DFT results

Mg2TeS in Pna21
functional: r2SCAN+rVV10
lowest optical vibration at Γ: 50 cm⁻¹
highest vibration at Γ, with the longitudinal shift: 389 cm⁻¹
mean frequency of the polar vibrations: 266 cm⁻¹

pyrochlore Gd2Ge2O7
functional: r²SCAN
lowest optical vibration at Γ: 59 cm⁻¹

Gd9Ti6NbO28 in R-3m
functional: r²SCAN
lowest optical vibration at Γ: -76 cm⁻¹

NaCd2AlTe4 in Pmn21
functional: r2SCAN+rVV10
lowest optical vibration at Γ: 26 cm⁻¹
top vibration frequency: 328 cm⁻¹

FeTi6SbO16 in P2
functional: r2SCAN+U
lowest optical vibration at Γ: 134 cm⁻¹

Gd2O3 in Pnma
functional: r²SCAN
lowest optical vibration at Γ: 44 cm⁻¹

Bi2As2O5S in P-1
functional: r2SCAN+D4
lowest optical vibration at Γ: 42 cm⁻¹
highest vibration at Γ, with the longitudinal shift: 735 cm⁻¹

Cu2MnTi2O8 in C2/m
functional: r2SCAN+U
lowest optical vibration at Γ: 101 cm⁻¹